Computed values

Ti5In in P-62m, #189 / r2SCAN / bulk modulus B_0: 110 GPa
ZnSnP2O7 in P-1 / r2SCAN / bulk modulus B_0: 31 GPa